Calculated properties

According to transition-state theory on r²SCAN+rVV10, the reaction AsH3 → AsH2* + H* (opening one of the surface's Si-Si bonds) on Si(100)-(2×1):Cl with one Cl per dimer atom (in-plane cell area 1.18 nm², pressure of the gas 10 Pa) (remark: this method missed its lab check on sticking probabilities; the product can fall back, so it assumes a further step that takes 1 s; with estimated vibrations) has a log10 of the net rate per site in s⁻¹, ignoring competing reactions (150 °C) of -21.5, a log10 of the net rate per site in s⁻¹, ignoring competing reactions (250 °C) of -17.3, a log10 of the net rate per site in s⁻¹, ignoring competing reactions (350 °C) of -15.6 and a log10 of the net rate per site in s⁻¹, ignoring competing reactions (450 °C) of -15.2.

According to r²SCAN+rVV10, single Cr atom on freestanding 1H-WSe$_{2}$ monolayer with an Se divacancy formed by removing the top and bottom Se atoms of one column (at the top of the penetration barrier) (remark: the top is a crossing of two electronic states) has a distance from the sheet's mid-plane of 0.41 Å, a Bader charge of Cr of 0.27 e, a Hirshfeld moment of Cr of 1.66 μB, a net spin moment of 2 μB, a shortest Cr-W distance of 2.19 Å and a shortest Cr-Se distance of 2.66 Å.

At the LAK on r²SCAN geometries level, a Ga atom (bonded to 4 O; 3.63 Å from the defect) at an O vacancy (charge 0; the missing O was bonded to 1 In, 1 Ga and 2 Zn; nearest metals In at 1.9 Å, Zn at 2.0 Å, Zn at 2.2 Å, Ga at 2.3 Å and Zn at 3.6 Å) in amorphous InGaZnO$_{4}$ with a low mass density of 5.53 g cm⁻³ (remark: such values missed their lab check; a learned potential made the glass) shows a quadrupole coupling C_Q of ⁷¹Ga of -26.2 MHz.

According to DFT-r2SCAN, O on C's site next to O on C's site in 4H-SiC [P63mc] (4H polytype, charge +2, on the C site with 4 Si at 1.88 to 1.90 Å) (remark: such values missed their lab check; the frozen core may make Si's shifts 10 to 20% too large) has an initial-state Si 2p binding-energy shift from the perfect crystal (one atom 2.0 Å from the defect's centre) of 1.41 eV, an initial-state Si 2p binding-energy shift from the perfect crystal (one atom 2.1 Å from the defect's centre) of 1.65 eV, an initial-state Si 2p binding-energy shift from the perfect crystal (one atom 2.2 Å from the defect's centre) of 1.70 eV, an initial-state Si 2p binding-energy shift from the perfect crystal (one atom 2.6 Å from the defect's centre, the lower in value of 2 sorts there) of 1.56 eV, an initial-state Si 2p binding-energy shift from the perfect crystal (one atom 2.6 Å from the defect's centre, the higher in value of 2 sorts there) of 1.66 eV and an initial-state Si 2p binding-energy shift from the perfect crystal (one atom 3.1 Å from the defect's centre) of 1.58 eV.

According to r²SCAN+rVV10 on rev-vdW-DF2 geometries, an ordered monolayer of the alkyne C6H10 (R-C≡CH → RCC* + ½ H2, R = butyl) on bare W(110) (remark: this kind of calculation missed its lab check) has a packing density with the lowest energy per molecule (out of 3.54, 4.04 and 4.72) of 3.54 molecules/nm².

According to PBE0-D3(BJ)//ωB97X-D3(BJ), H atom loss from gaseous RuH(CO)$_{4}$ to form Ru(CO)$_{4}$ (remark: not checked against measurements) has a bond dissociation energy at 0 K of 2.29 eV.

According to r²SCAN+rVV10, Gd,Ge-codoped polar orthorhombic (Pca2_1) ZrO$_{2}$ with Gd on 12.5% and Ge on 6.25% of the cation sites and compensating vacancies on 3.12% of the O sites (fully relaxed, single Zr$_{26}$Gd$_{4}$Ge$_{2}$O$_{62}$ SQS) (remark: not checked against measurements; the polar phase is strongly distorted) has a lattice constant a of 5.264 Å, a lattice constant b of 5.114 Å and a lattice constant c of 5.138 Å.

According to r²SCAN+rVV10, EtSH/Rh(111) (clean surface) (1.01 intact molecules per nm²) (remark: at best metastable, as a reacted form is lower in r2SCAN+rVV10) has a net Bader charge on the adsorbate of 0.14 e and a work function change on adsorption of -1.18 eV.

According to HSE06-D3(BJ)//r²SCAN+rVV10, the reaction N-H* + SiI4 → N-SiI3* + HI (first ligand exchange) on β-Si$_{3}$N$_{4}$(0001) with mixed NH$_{2}$ (6.0 per nm²) and NH (6.0 per nm²) termination (surface cell area 1.50 nm²) (remark: r2SCAN+rVV10 missed its lab check on barriers; a lower path may exist) has an activation barrier (from the adsorbed state) of 0.86 eV, a transition-state energy (relative to the separated reactants) of 0.14 eV, a reverse barrier (from the adsorbed products) of 1.33 eV and an overall barrier (largest rise from any state to a later one, desorption included) of 0.86 eV.

According to harmonic transition-state theory on optB88-vdW//rev-vdW-DF2, Al(CH$_{3}$)I_ads → Al(CH$_{3}$)_ads + I_ads on aluminum-terminated theta-phase CuAl$_{2}$(001) (remark: the same calculation in rev-vdW-DF2 missed its lab check on barriers) has a log10 of the forward rate constant in s⁻¹ (200 °C) of 9.7, a log10 of the forward rate constant in s⁻¹ (300 °C) of 10.3, a log10 of the forward rate constant in s⁻¹ (400 °C) of 10.7 and a log10 of the backward rate constant in s⁻¹ (300 °C, per site at unit coverages) of 12.4.

At the ωB97M-V//ωB97X-D3(BJ) level, the gas-phase dissociative ionization e⁻ + GeS → Ge + S⁺ + 2 e⁻ (remark: not checked against measurements; an atom's spin-orbit lowering may be too small) shows a thermochemical threshold energy at 0 K of 15.95 eV.

At the ωB97M-V//r²SCAN+rVV10 level, atomic F adsorbed on α-quartz SiO2(0001) with 9.7 F per nm² (θ = 0.70 nm⁻²) (remark: not checked against measurements; a bond of the surface opens) shows an adsorption energy (negative if bound) of -0.74 eV and an adsorption energy (against half a free F2 molecule) of 0.07 eV.

At the optB88-vdW//r²SCAN+rVV10 level, bis(tert-butylimido)bis(dimethylamido)molybdenum adsorbed on hydroxylated monoclinic ZrO$_{2}$($\bar{1}$11) facet bearing 4.5 bridging OH groups per square nanometer (1.33 nm² surface unit cell) (remark: not checked against measurements; includes a rearrangement of the surface) shows a molecular adsorption energy (negative if bound) of -2.10 eV.

According to rev-vdW-DF2, CH$_{3}$CHCHC(CH$_{3}$)O_ads on molybdenum (110) has a shortest bond from adsorbate C to surface Mo of 2.15 Å, a shortest bond from adsorbate H to surface Mo of 2.04 Å, a shortest bond from adsorbate O to surface Mo of 2.12 Å, a longest C-H bond length within the adsorbate of 1.15 Å, a longest C-C bond length within the adsorbate of 1.52 Å and a C-O bond length within the adsorbate of 1.48 Å.

At the LAK with a full core hole on r²SCAN geometries level, an O atom (neighbours Zn at 2.00 Å (which has 4 O), Zn at 2.00 Å (4 O), Ga at 2.09 Å (5 O), In at 2.16 Å (6 O)) in amorphous In-Ga-Zn-O (In:Ga:Zn = 3:1:2) (pristine, quenched model 1, 1 eV broadening, energies calibrated against the measured ZnO peak) (remark: such values missed their lab check; a learned potential made the glass) shows an onset of the O K-edge absorption (where the cross-section reaches 0.25 Mb) of 531.42 eV, a centroid of the O K-edge absorption (over 528 to 548 eV) of 538.59 eV, a peak energy of the O K-edge absorption (1st of 4 peaks) of 533.8 eV, a peak energy of the O K-edge absorption (2nd of 4 peaks) of 536.7 eV, a peak energy of the O K-edge absorption (3rd of 4 peaks) of 539.5 eV and a peak energy of the O K-edge absorption (4th of 4 peaks) of 541.8 eV.

According to DFT-HSE06, N on O's site in α-Al2O3 [R-3c] (remark: an unsure finite-size correction; the host's gap may be too narrow; not checked against measurements) has a transition level above valence band (+5/+4) of 1.11 eV and a transition level below conduction band (+5/+4) of 7.00 eV.